Computed values

OH-terminated α-cristobalite SiO2(101) bearing 4.9 single Si–OH groups per square nanometer, surface O atom (bonded to H and Si, and to Zr of the adsorbate; 0.1 Å above the adsorbate-free surface's top heavy atom) beside the adsorbed product of the step O-H* + Zr(NMe2)4 → O-Zr(NMe2)3* + HNMe2, coverage = 0.61/nm2 by r2SCAN+rVV10 (remark: the product may have lower forms) → bonded O–H distance 0.97 Å, bonded O–Si distance 1.65 Å, length of the O-Zr bond to the adsorbed species 2.57 Å